Calculated properties

| formula | space group | method | electron density of states mass [m_e] | effective density of conduction states at 300 K [per cm³] | distance to the next conduction band of its spin [eV] | distance to the conduction bottom of the other spin [eV] | hole density of states mass [m_e] | effective density of valence states at 300 K [per cm³] |
|---|---|---|---|---|---|---|---|---|
| monoclinic NaTlCe2Te4 | P2/m | r2SCAN+rVV10 | 12 | 9.9e+20 | 0.00 | 0.35 | 17 | 1.8e+21 |